r2SCAN gives Ca2SeS (space group R-3m) a static permittivity of 11.

PBEsol predicts that K2PtS2 (space group Cmc21) has a static permittivity of 9.